Calculated properties

RPBE predicts that the (103) surface of BaPd2Zn2 in I4/mmm (remark: on (103)) has a barrier to splitting gaseous O2 in RPBE of 0.00 eV.